Computed values

With PBE0@PBE, we obtain for a neutral C vacancy defect (next to 1 Ge and 3 Si) in GeSi2C3 (P3m1) (24-site supercell) a calculated gap between filled and empty levels of 0.879 eV.
With PBEsol, we obtain for a C-for-N substitution (next to 4 Sc and 2 Y) in YScN2 (P4/mmm) (substitution level 1/16) a calculated gap between filled and empty levels of 0.000 eV.
Calculations on neutral interstitial Te in BiSb3SeTe5 (Cm) (30-site supercell) with PBE+D3 (remark: doubtful) yield a calculated gap between filled and empty levels of 0.191 eV.
With PW91, we obtain for a Bi-for-W substitution in WMoS3Se (P3m1) (substitution level 1/4) a calculated gap between filled and empty levels of 0.000 eV.
With HSE06+D3(BJ)-ATM, we obtain for P substituting for O (next to 1 Si) in HfSiO4 (Cmmm) (6.25% P) a calculated gap between filled and empty levels of 1.748 eV, a net spin moment of the cell of 1 μB and a largest spin moment on one atom of 0.286 μB.
With HSEsol, we obtain for a neutral Zn vacancy defect in a sheet of ZnIn2S4 (28-site supercell) a calculated gap between filled and empty levels of 0.096 eV, a net spin moment of the cell of 2 μB and a largest spin moment on one atom of 0.422 μB.
With PBEsol, we obtain for a Mg-for-Ga substitution in GaAlNP (R3m) (25% Mg substitution) a calculated gap between filled and empty levels of 0.000 eV.
Calculations on InGaSeTe (R3m) (biaxially strained by +1% in the ordered crystal's own (0001) plane) with PBEsol+D3 yield a calculated gap between filled and empty levels of 0.177 eV.